| Formula | System | Method | Remark | Al(film)–B(electrode) contacts per unit interface area [per nm²] | Minimum d(Al–B) across the interface (film Al, electrode B) [Å] | Average Al–B contact length (Al in the film, B in the electrode) [Å] | Sc(film)–B(electrode) contacts per unit interface area [per nm²] | Minimum d(Sc–B) across the interface (film Sc, electrode B) [Å] | Average Sc–B contact length (Sc in the film, B in the electrode) [Å] |
|---|---|---|---|---|---|---|---|---|---|
| short-circuited TiB₂/wz-Al₀.₆₇Sc₀.₃₃N/TiB₂ heterostructure (B-terminated electrodes, all layers (0001)-oriented) | 8 cation planes thick, ordered alloy with zigzag chains of the rarer cation, AlB2-type TiB2 strained to fit the film, abrupt single-domain model, at the interface that the polarization points toward | r²SCAN+rVV10 | not checked against measurements; the electrode is strained by up to 6.8%; an electrode reconstructed | 7.2 | 2.30 | 2.30 | 21.7 | 2.63 | 2.64 |